Computed values

Compound & Symmetry & Theory & Electronic DOS in a window of about ±0.2 eV centered on the Fermi energy [states/eV per atom] \\
\hline
La1 Lu1 Te6 & Amm2, orthorhombic & revTPSS & 0.232 \\